Calculated properties

hybrid DFT (HSE06) predicts that As4GaIn4Sb [Imm2, no. 44] has a calculated E_LUMO − E_HOMO of 0.179 eV and a calculated maximum gap around the Fermi energy of 0.208 eV. PET-OMat-S (machine-learned potential) gives the (001) surface plane of FeSSe [P213, no. 198] (film thickness 13.8 Å) a specific surface energy of 0.85 J m-2. HSE12s gives W(Nb) in C4CrNbTa2 [R3m, no. 160] (1 in every 4 substituted) a N(E) within ~0.4 eV of EF of 0.227 states/eV per atom, a spin polarization near EF of -11.89 %, a cell spin magnetic moment of 10.13 μB and a largest atomic spin magnetic moment of 2.677 μB. optPBE-vdW gives Ga(Sc)⁰ (14-fold site) in GaRh4Sc3 [R-3m, no. 166] (simulation box of 32 atoms) a N(E) within ~0.4 eV of EF of 0.386 states/eV per atom. r2SCAN+D3(BJ) predicts that Ba(Ti) in 1T-S2Ti [P-3m1, no. 164] (x_Ba = 25%) (remark: doubtful: a label or description may not fit the structure that was computed) has an average distance from the impurity site to the 6 nearest atoms of 3.106 angstrom. DFT (r2SCAN) predicts that C(N)⁰ (next to 6 Ta) in CMoNTa [P3m1, no. 156] (simulation box of 32 atoms) has a mean outward relaxation of the nearest neighbours around the defect of -0.004 angstrom and a largest displacement of a host atom of 0.029 angstrom. vdW-DF3-opt1 gives the (100) surface plane of FPRuSr [P4/nmm, no. 129] (film thickness 6.0 Å) a N(E) within ~0.2 eV of EF of 0.475 states/eV per atom. DFT-PBEsol predicts that the (100) surface plane of CdSeTe4Zn4 [Imm2, no. 44] (film thickness 8.6 Å) has a calculated VBM–CBM gap of 1.72 eV. DFT (r2SCAN) gives Zn(Rh)⁰ in Ag3RhZn4 [P4/mmm, no. 123] (relative to the pure elements, supercell of 32 atoms) (remark: doubtful) an E_f of 1.04 eV. hybrid DFT (HSE06) gives the (10-10) surface plane of Al3As2Sb [P63mc, no. 186] (film thickness 10.7 Å) an electron affinity of 3.70 eV. r2SCAN+rVV10 gives the (110) surface of WMo2Cr [P4mm] (6.5 Å film) a calculated VBM–CBM gap of 0.00 eV. DFT (r2SCAN) predicts that V(Zr)⁰ (site 2 of 3) in S8Zr5 [C2/m, no. 12] (simulation box of 26 atoms) has a mean outward relaxation of the nearest neighbours around the defect of 0.053 angstrom and a largest displacement of a host atom of 0.171 angstrom.